Simulation summary

CsCl-type RhGa by HSE06 -> calculated electronic band gap 0.00 eV
CoIrPt2Cu2 (Cm, #8), (2+2) SL by PBEsol+DMFT -> maximum long-time d-shell magnetic moment in the paramagnetic phase 1.456 μ_B, maximum equal-time d-shell moment 1.817 μ_B, effective mass enhancement 2.461
SrCu2O2 (I41/amd) by vdW-DF2 -> formation energy -1.73 eV per atom
TaFe2Pt (P4/mmm, #123) by WC -> calculated electronic band gap 0.00 eV
ordered Hf0.25Ti0.25Zr0.5S0.5Se1.5 (Pm, #6), (1+1) SL by OFR2 -> harmonic mean of the directional hole effective masses 0.300 m_0, median photon energy of the optical transitions 2.399 eV
CaMnO2 (P4/mmm, #123), (1+1) SL by r2SCAN+SOC (remark: not the ground state) -> magnetic moment per atom 1.25 Bohr magnetons per atom
SnSeS (P3m1, #156), (4+4) SL by HSE06+D3 -> volume 25.1 Å3/atom
CsSbTe2 (R3m, #160) by HSE06 -> lattice parameter a 4.510 Å, c-axis lattice parameter 26.81 Å, D_calc 5.378 g/cc, mean nearest-neighbour (NN) spacing 3.272 Å, mean interatomic distance between antimony and its 6 nearest neighbouring atoms 3.093 Å
TiGaRuIr (P3m1), 3 + 3 superlattice by r2SCAN -> formation energy -0.77 eV per atom
ScInNb2O8 (P21), 2 + 2 superlattice by HSE06 -> mean interatomic distance between indium and its 4 nearest neighbouring atoms 2.092 Å, mean interatomic distance between scandium and its 4 nearest neighbouring atoms 2.054 Å
AlInSe2 (Pmmm), 3 + 3 superlattice by MS-B86bl -> density of electronic states g(E) within roughly 0.4 eV on either side of the Fermi level 0.255 states/eV per atom
Rh2BiSbS2 (P21, #4), (4+4) SL by PBEsol (remark: doubtful) -> CBM effective mass 2.06 m_0
PtMn4 (I4/m, #87) by PET-OMat-S (machine-learned potential) (remark: not the ground state) -> K_0 204 GPa
SrZnIn2Pb (I4mm, #107) by PBEsol -> density of electronic states g(E) within roughly 0.4 eV on either side of the Fermi level 0.358 states/eV per atom, largest normal-mode wavenumber at the simulation cell's Brillouin-zone center 169.7 cm^-1
IrCoSi (P4/nmm, #129) by r2SCAN (remark: doubtful: a missing or small moment may come from starting with too little spin, or none) -> optical reflectivity at a wavelength of 589 nm 48.92 %, n(589 nm) 3.435, n(193 nm) 2.091, extinction coefficient k at 193 nm 2.186
BaCaO4 (Cmmm), 1 + 1 superlattice by r2SCAN -> formation energy -2.01 eV per atom